Calculated properties

Formula	Symmetry	Case	Method	Energy relative to the unstrained cell [meV/atom]	Mean in-plane stress, positive in tension [GPa]
orthorhombic Sb2Se3	Pnma	-2.25% biaxial strain in the (100) plane	r2SCAN+D3(BJ)	6.822	-1.761
RbTl2Bi	#225	(001) in-plane biaxial strain of -0.8%	CHGNet 0.3.0 (machine-learned potential)	0.039	-0.012